DFT results

- monoclinic Na2Se5 (space group C2/m, no. 12): MGGAC effective mass of electrons 0.34 m₀